4H-SiC, chlorine at the carbon position, 4H polytype, C(h) site, q = +3, no phonon-carrier scattering, defect concentration 1×10²⁰ cm⁻³, directionally averaged by HSE06 (partly with r2SCAN force constants) + T-matrix and Boltzmann transport (remark: the same calculation in r2SCAN missed its lab check on dopants that give free carriers; the defect's scattering is probably a little low; from a small supercell, whose images affect the defect strongly) => lattice thermal conductivity at 300 K with defect scattering from force-constant changes only 280 W m-1 K-1